First-principles data

formula & system & theory & remark & core-level Zr 3d5/2 binding-energy shift (relative to the substrate's own line) [eV] & initial-state part of the Zr 3d5/2 shift (relative to the substrate's own line) [eV] & final-state (screening) part of the Zr 3d5/2 shift (relative to the substrate's own line) [eV] \\
\hline
hydroxylated monoclinic ZrO2(-111), with 4.5 bridging OH per nm² & surface Zr atom (bonded to 6 O, and to O of the adsorbate; 1.2 Å below the adsorbate-free surface's top heavy atom) beside intact adsorbed benzaldehyde, coverage 0.75 per nm² & r2SCAN ΔSCF on r2SCAN+rVV10 geometries & its lab check passed, but had no case like this; a bond of the surface opens; less sure for a transition metal in a compound & 0.18 & 0.09 & 0.09 \\